Calculated properties

1. Hf4Zr3Ti3CuRh (R3m): SOGGA ΔEf -0.1 eV atom⁻¹